| compound | symmetry | case | method | remark | result |
|---|---|---|---|---|---|
| alpha-AuTi3 | Pm-3m, #221 | - | GGA-PBE | doubtful | mean Fermi velocity 1.590 10⁵ m/s |
| SnEuN2 | P3m1, #156 | +1.6% biaxial strain in (0001), no Poisson relaxation | r²SCAN | - | mean Fermi velocity 1.500 10⁵ m/s; largest spin moment on one atom 6.265 μB |
| MoSb | P63/mmc, #194 | - | GGA-PBE | doubtful | mean Fermi velocity 3.351 10⁵ m/s |
| Al3Ag | P4/mmm, #123 | - | GGA-PBEsol | doubtful | mean Fermi velocity 11.10 10⁵ m/s |
| AuIn | Cmmm | - | GGA-PBEsol | doubtful | mean Fermi velocity 9.790 10⁵ m/s |
| Ga2NSb | P-4m2 | - | r2SCAN+D4 | - | mean Fermi velocity 6.245 10⁵ m/s |
| Cu3Au-type Au3Pd | - | - | GGA-PBEsol | doubtful | mean Fermi velocity 9.078 10⁵ m/s |
| PbBa | Cmcm, #63 | - | GGA-PBE | doubtful | mean Fermi velocity 3.589 10⁵ m/s |